DFT results

## NaLaOSe (#160)
SevenNet-0+D3(BJ) (machine-learned potential) results
remark: doubtful: the cell is unstable against strain in DFT
shear modulus (VRH average): 14.52 GPa
VRH Young's modulus: 39.49 GPa
C11: 103.2 GPa
C12: 63.25 GPa
C13: 27.48 GPa
C33: 43.80 GPa

## ordered HfS1.5Se0.5, neutral Hf monovacancy (V_Hf) (next to 5 S and 1 Se) in a sheet, 36-atom cell
r2SCAN results
thickness between the outermost atoms: 3.147 Å
mean radial displacement of the defect's first coordination shell (positive outward): -0.303 Å
largest displacement of a host atom: 2.116 Å

## MoRu(11-20) surface (#187), 5.5 Å film
r2SCAN results
work function φ: 4.36 eV

## MgZn2O3 (P3m1), neutral Zn-on-Mg antisite (site 1 of 2), 36-atom cell, from the pure elements
MACE-MPA-0 (machine-learned potential) results
defect formation enthalpy ΔH_f: 2.35 eV

## Pb4FeRuTa2O12 (#139)
BLYP results
remark: doubtful: it includes the strain energy of another functional's geometry
enthalpy of formation: -1.81 eV atom⁻¹

## ordered Cd0.2Zn0.8S (#160)
Stillinger-Weber (force field) results
lowest ω_opt(Γ) (< 0 if imaginary): 46.80 cm-1

## Ni2AuAlSb2 (#160)
PBEsol results
lattice parameter along the a axis: 4.161 Å
c: 21.04 Å
calculated density: 9.238 g/cc
⟨d_NN⟩: 2.535 Å
minimum interatomic distance: 2.462 Å

## In2GaAlS6 (#8)
PET-MAD-S 1.6 (machine-learned potential) results
enthalpy of formation: -0.86 eV atom⁻¹

## PbCdI4 (#156), neutral Cd-on-Pb antisite defect (Cd_Pb), 24-atom cell
PBE0 results
theoretical largest energy gap near the Fermi level: 3.470 eV
theoretical occupied-unoccupied gap: 3.470 eV

## TiNbCN(11-20) surface (#160), 4.6 Å film
r2SCAN results
surface energy: 3.18 J m⁻²

## CdI2-type hafnium disulfide, ultrathin sheet, 2 layers
HSE06 results
ionisation energy: 6.89 eV

## WC-type tantalum nitride(11-20) surface, 8.8 Å film
PBEsol results
work function φ: 4.52 eV
expt.: TaN (phase not stated): work function 4.3 eV (film, approximate, gate metal)

## SiGeN2O (P21), (100) surface, 19.1 Å film
LDA results
E_vac − E_CBM: 3.86 eV

## Al8N2As4SbP (#42)
r2SCAN results
cell volume per atom: 19.2 A^3/atom

## AgSe (#216), Cd substituting for Ag (Cd_Ag), 1 in 16
SevenNet-0 (machine-learned potential) results
substitution energy E_sub: -1.63 eV

## PdAu(11-20) surface (#166), 10.1 Å film
PBEsol results
remark: doubtful: it includes the strain energy of another functional's geometry
surface energy: 1.59 J m⁻²

## bcc tungsten, substitutional Cr impurity (Cr_W), 1 in 32
r2SCAN results
substitution energy E_sub: 0.61 eV

## potassium selenide (K2Se) (#139), neutral Se monovacancy (V_Se), under +1.5% of biaxial strain in the (001) plane, 24-atom cell
HSE06@PBE results
theoretical largest energy gap near the Fermi level: 2.076 eV
theoretical occupied-unoccupied gap: 0.820 eV

## B2CSe (#160), ultrathin sheet, 2 layers
rev-vdW-DF2 results
remark: doubtful
ionisation energy: 4.07 eV

## ordered Ge0.75Si0.25 (#12)
PBEsol results
smallest separation between two non-hydrogen atoms: 2.387 Å

## Si5C3Ge2 (#8), Ga substituting for Si (Ga_Si) (site 2 of 5), 1 in 15
PBEsol results
density of states N(E) averaged over approximately E_F ± 0.4 eV: 0.179 states/eV per atom

## ordered AlAs0.75Sb0.25 (#8), neutral Al monovacancy (V_Al) (site 4 of 4), under +1.2% of biaxial strain in the (10-10) plane (on the ordered crystal's own axes), 32-atom cell
HSE06 results
theoretical occupied-unoccupied gap: 0.000 eV

## fcc copper(001) surface, 10.7 Å film
PBEsol results
work function φ: 4.60 eV
expt.: work function 4.59 eV (fcc, single crystal, (001) face)

## titanium nitride (TiN) (#139), S substituting for N (S_N), under -0.75% of biaxial strain in the (001) plane, 1 in 16
PBEsol results
substitution energy E_sub: 3.49 eV

## CrNbO4 (I-4m2), (100) surface, 5.8 Å film
AM05 results
density of states N(E) averaged over approximately E_F ± 0.2 eV: 0.269 states/eV per atom
spin polarization P close to the Fermi level: 79.30 %
highest spin moment of any atom: 2.659 Bohr magnetons

## ordered ZnS0.5Te0.5(11-20) surface (#156), 8.1 Å film
HSE03 results
ionisation energy: 5.88 eV

## ordered In0.75Ga0.25Se, ultrathin sheet
PBEsol+D3 results
remark: doubtful
ionisation energy: 5.86 eV

## orthorhombic bismuth selenide(100) surface, 17.5 Å film
PBE+D3(BJ) results
theoretical bandgap energy: 0.95 eV
expt.: bulk Bi2Se3 (tetradymite, R-3m): band gap 0.27 eV (298 K)

## ordered Ge0.9375Si0.0625 (#156), neutral Ge monovacancy (V_Ge) (site 10 of 15), 48-atom cell, Si-rich
PET-OMat-S (machine-learned potential) results
defect formation enthalpy ΔH_f: 2.37 eV

## HfPtSSe3 (#8), ultrathin sheet, 4 layers
PBEsol results
remark: doubtful
ionisation energy: 5.12 eV

## scheelite zirconium germanate(001) surface, 5.3 Å film
PET-OMat-S+D3(BJ) (machine-learned potential) results
surface energy: 1.17 J m⁻²

## wurtzite boron nitride(10-10) surface, 15.5 Å film
PBEsol results
ionisation energy: 6.51 eV